First-principles data

SrPt2 (Fd-3m) / r2SCAN / average volume per atom: 19.9 Å³ per atom